DFT results

The band of the umbrella of CH3 bonded to Ga (2 modes per cell) at the reacting site after the step Hf-O-H* + GaMe3 → Hf-O-GaMe2* + CH4 (earlier: HfCl4 binds at O-H and loses Cl as HCl, then H2O replaces the grafted group's Cl with OH, releasing HCl (three times)) on hydroxylated α-cristobalite SiO2(101) (single silanols, 4.9 OH/nm²) (1.6 nm² supercell) was studied in r2SCAN+rVV10 (remark: not checked against measurements; the product may have lower forms), where its IR intensity per cell with the field normal to the surface equals 8.0 km/mol.